Calculated properties

Task: estimate the ωB97M-V/SMD//B3LYP-D4 with no outer waters result for the aqueous [V(C3H2O4)(H2O)4]⁺ ion (octahedral, triplet, ligand bound by 2 carboxyl O; ligand, in any protonation state: malonate).
Answer: intrinsic atomic orbital charge on V 1.51 e, intrinsic atomic orbital charge on the malonate ligand -1.29 e, mean intrinsic atomic orbital charge per water ligand 0.19 e, intrinsic atomic orbital charge on the most positive H 0.449 e and spin population on V 1.96